Computed values

According to r2SCAN+rVV10, hexagonal ScHBrCl [#186] (calculated at 600 K) has a median group speed of heat-carrying modes in the direction of best heat conduction of 2.6 km s⁻¹ and a median phonon scattering time for heat-carrying modes in the direction of best heat conduction of 4.3 ps.
At the r2SCAN+rVV10 level, monoclinic TiGeTe₆ [#12] (calculated at 600 K) shows a κ-weighted median phonon group velocity for transport along the least conductive direction of 1.0 km s⁻¹ and a τ_median of heat carriers along the axis of smallest κ of 30 ps.
According to r2SCAN+rVV10, orthorhombic In₂Sr₃P₄ [#58] (calculated at 300 K) has a κ-weighted median phonon group velocity for transport along the least conductive direction of 1.6 km s⁻¹ and a τ_median of heat carriers along the axis of smallest κ of 17 ps.
According to r2SCAN, tetragonal neodymium oxytelluride [#139] (calculated at 600 K) has a κ-weighted median phonon group velocity for transport along the least conductive direction of 1.8 km s⁻¹ and a τ_median of heat carriers along the axis of smallest κ of 6.2 ps.
At the r2SCAN+rVV10 level, β-HfNBr [R-3m] (at 600 K) shows a median group speed of heat-carrying modes in the direction of best heat conduction of 2.1 km s⁻¹ and a median phonon scattering time for heat-carrying modes in the direction of best heat conduction of 6.6 ps.
According to r2SCAN+rVV10, orthorhombic AlInCa₂Se₅ [#36] (calculated at 300 K) has a κ-weighted median phonon group velocity for transport along the least conductive direction of 1.3 km s⁻¹ and a τ_median of heat carriers along the axis of smallest κ of 6.7 ps.
At the r2SCAN level, orthorhombic RuO₂F [#52] (calculated at 300 K) shows a κ-weighted median phonon group velocity for transport along the least conductive direction of 1.6 km s⁻¹ and a τ_median of heat carriers along the axis of smallest κ of 18 ps.